Computed values

Within DFT-r2SCAN, Sb at the Σ5 (310)[001] symmetric tilt grain boundary in fcc Cu (most stable site, one solute atom per 0.81 nm²) is found to have a shortest Sb-Cu distance from the solute of 2.67 Å, a Bader charge of solute Sb of 0.13 e and a Sb solute Voronoi volume of 15.3 Å3.